At the r2SCAN with HSE06 band edges level, crystalline WZrN2 on amorphous Al2O3 (remark: a learned potential made the glass; doubtful) shows a p-type Schottky barrier height of 3.855 eV. At the r2SCAN with HSE06 band edges level, the interface between crystalline NbTaC$_{2}$ and a-HfO$_{2}$, with 2 interfacial O atoms per nm² (remark: a learned potential made the glass; doubtful) shows a p-type Schottky barrier height of 3.074 eV.